DFT results

We ran r2SCAN on the (010) BeSnAsP surface [Cc] (P termination above Be) and found that its energy of the lowest unoccupied surface state below the CBM is 0.40 eV and its mean of the two principal surface stresses (tension positive) is 0.5 N/m.
When the (110) chalcopyrite magnesium germanium arsenide surface (As termination above MgGe) is calculated with r2SCAN, the energy of the lowest unoccupied surface state below the CBM is 0.33 eV and the mean of the two principal surface stresses (tension positive) is 0.7 N/m.
When the (010) Lu2Cu(SO4)2(TeO3)2 surface [P-1] (O termination above 2 O) is calculated with r2SCAN, the energy of the lowest unoccupied surface state below the CBM is 0.14 eV and the mean of the two principal surface stresses (tension positive) is 0.7 N/m.
When the (100) surface plane of barium gallium nitride (Ba3Ga3N5) [C2/c] (Ba termination above Ba and 2 N) is calculated with r2SCAN, the energy of the lowest unoccupied surface state below the CBM is 0.66 eV and the mean of the two principal surface stresses (tension positive) is 1.4 N/m.
When the (001) surface plane of bismuth aluminum sulfide (BiAlS3) [P21/c] (S termination above Al) is calculated with r2SCAN+rVV10, the energy of the lowest unoccupied surface state below the CBM is 0.14 eV and the mean of the two principal surface stresses (tension positive) is -1.3 N/m.
When the (110) B3 beryllium telluride surface (BeTe termination above BeTe) is calculated with r2SCAN, the energy of the lowest unoccupied surface state below the CBM is 0.37 eV and the mean of the two principal surface stresses (tension positive) is 0.3 N/m.
When the (010) zinc titanium nitride surface [Pna21] (ZnTiN2 termination above ZnTiN2, pattern: 1 of 2 that end so) is calculated with r2SCAN, the energy of the lowest unoccupied surface state below the CBM is 0.39 eV and the mean of the two principal surface stresses (tension positive) is 0.4 N/m.
When the (110) cesium silver antimony chloride double perovskite surface [Fm-3m] (half a plane of Cl termination above Cs2AgSbCl2) is calculated with r2SCAN+rVV10, the energy of the lowest unoccupied surface state below the CBM is 0.18 eV and the mean of the two principal surface stresses (tension positive) is 0.3 N/m.